r²SCAN+rVV10 predicts that CaYbInS4 (space group Pnma) (at 600 K) has an intragrain lattice thermal conductivity along a for a grain size of 100 nm of 0.83 W/mK, a lattice thermal conductivity along the b axis within a single 100 nm grain of 1.5 W/mK and a κ_L ∥ c (within one 100 nm grain) of 1.3 W/mK. HSE06+SOC gives electrons in SrS2O7 (space group P-1) a Seebeck coefficient at 900 K and a carrier concentration of 1e+18 cm⁻³ of -576 uV/K, a Seebeck coefficient at 900 K and a carrier concentration of 1e+19 cm⁻³ of -379 uV/K and a Seebeck coefficient at 900 K and a carrier concentration of 1e+20 cm⁻³ of -191 uV/K.